formula & symmetry & functional & bulk modulus [GPa] \\
\hline
Ti3Co2Ga3 & P-62m & DFT-r2SCAN & 145 \\